DFT results

| crystal | symmetry | theory | lowest optical phonon frequency at Γ (imaginary shown as negative) [cm-1] |
|---|---|---|---|
| VPdS₂ | P6̄m2, no. 187 | GGA-PBEsol | 105.3 |
| TiPdP | Pnma, no. 62 | SevenNet-l3i5 (machine-learned potential) | 60.92 |
| Mn2Fe4Ni | R-3m | r2SCAN meta-GGA | 84.16 |
| Y2InP | R-3m | GGA-PBEsol | 93.12 |
| Y₃IrAu₂In₃ | P6̄2m, no. 189 | GGA-PBEsol | 75.35 |
| La₄SnSe₃ | I4/mmm, no. 139 | GGA-PBEsol | 65.43 |
| VMnRuCo | F4̄3m, no. 216 | GGA-PBEsol | 201.8 |
| SrCaRhGa | R3m | PET-OMAD-S (machine-learned potential) | 84.05 |